DFT results

* bare tungsten(110), reaction WF6 → WF5* + F* at a full inhibitor layer of acetylacetone (enol) (bound by Hacac → C5H7O2* + ½ H2; 2.7 per nm²), less one molecule per cell,, cell footprint 1.48 nm²: r²SCAN+rVV10 (remark: an unconfirmed saddle) min of the two reacting W-F distances at the TS 2.10 Å, longer of the two reacting W-F distances at the TS 2.34 Å, reacting tungsten–tungsten internuclear distance in the activated complex 2.76 Å